Simulation summary

| Compound | Symmetry | Case | Theory | Result |
|---|---|---|---|---|
| Pb2CaTe3 | Immm, orthorhombic | +1% uniaxial strain along [010] | r²SCAN | a 4.587 angstrom; lattice parameter b 6.558 angstrom; unit-cell edge length c 13.80 angstrom; volumetric mass density 6.697 g/cm³; mean distance to the closest neighbouring atom 3.231 angstrom; min. Ca–1NN distance 3.210 angstrom |
| HgPb5Se6 | C2/m, monoclinic | - | HSE | a 7.493 angstrom; lattice parameter b 12.87 angstrom; unit-cell edge length c 7.535 angstrom; volumetric mass density 8.317 g/cm³; mean distance to the closest neighbouring atom 2.954 angstrom; lattice parameter β (conventional cell) 109.9 degrees |